compound & system & method & remark & result \\
\hline
adsorbed W monomer on the p(2×2) buckled-dimer phase of clean Si(100) & - & transition-state theory on HSE06//r2SCAN+rVV10 with r2SCAN+rVV10's prefactor & the same calculation in r2SCAN+rVV10 missed its lab check on barriers; it lies within the top layers, so is no ordinary adatom; assumes that the spin changes freely along the path & rate per path of hopping in the easiest direction (25 °C) 9.6e-16 s⁻¹; rate per path of hopping in the easiest direction (100 °C) 4.2e-10 s⁻¹; rate per path of hopping in the easiest direction (250 °C) 0.0011 s⁻¹; rate per path of hopping in the easiest direction (400 °C) 4.2 s⁻¹ \\
Si-O bond breaking by OH⁻(aq) in SiO2 modeled as a SiF3-OSi(OSiH3)3 cluster & 3 further explicit waters, etchant at 1 mol/L, associative path & ωB97M-V/SMD//B3LYP-D4 & this method missed its lab check & Gibbs energy barrier at 25 °C (largest rise from the reactants or any minimum reached first) 69.3 kJ/mol; log10 of the Eyring rate per bond in s⁻¹ (25 °C, 1 mol/L of etchant) 0.7 \\
reduced-density amorphous InGaZnO4 (ρ = 4.75 g cm⁻³) & Ga atom (bonded to 4 O; 3.36 Å from the defect) at an O vacancy (charge 0; the missing O was bonded to 2 In and 1 Ga; nearest metals Ga at 1.6 Å, In at 1.8 Å, In at 2.4 Å, Ga at 3.4 Å and In at 3.6 Å) & DFT (r2SCAN) & not checked against measurements; a learned potential made the glass; with the core hole its sign may differ & initial-state Ga 1s binding-energy shift (relative to its element's mean in the defect-free film) -0.28 eV; initial-state Ga 1s binding-energy shift (relative to the same atom without the defect) -0.10 eV \\
gas-phase dissociative ionization e⁻ + SnH2(iPr) → SnH(iPr) + H⁺ + 2 e⁻ & - & PBE0-D3(BJ)//ωB97X-D3(BJ) & not checked against measurements & thermochemical threshold energy at 0 K 15.66 eV \\
anatase-structured TiO2–SnO2 ordered as a (100) superlattice & 1 and 1 cation planes in turn, stress-free, space group Pmma, the ideal anatase cell's axes, single domain at 0 K and fixed strain & DFT-PBEsol & the same calculation in r2SCAN+rVV10 missed its lab check & mean static permittivity 64.6; static permittivity normal to the layers 74.6; static permittivity along a 74.6; static permittivity along b 105; static permittivity along c 13.9 \\
dissociative electron ionisation of an isolated PtBr2(CO) molecule into PtBr(CO)⁺, atomic bromine and 2 outgoing electrons & - & PBE0-D3(BJ)//ωB97X-D3(BJ) & not checked against measurements & thermochemical threshold energy at 0 K 11.84 eV \\
CH3CHC* dissociation to CH2CHC* + H* on the (110) face of the γ phase of TiAl, Al-terminated & - & r2SCAN+rVV10//rev-vdW-DF2 & not checked against measurements; the slab's lower magnetic state isn't used & reaction energy (each species adsorbed separately) -0.06 eV \\
amorphous In-Ga-Zn oxide (In:Ga:Zn = 4:2:3) & O atom (bonded to 2 In and 1 Ga; 2.84 Å from the defect) at interstitial H (charge -1; as H on metal; nearest metals In at 1.9 Å, In at 2.1 Å, In at 3.0 Å, Zn at 3.3 Å and Ga at 3.6 Å) & HSE06 on r2SCAN geometries & such values missed their lab check; a learned potential made the glass; usually not the lowest form at this charge & quadrupole coupling C_Q of ¹⁷O 6.32 MHz \\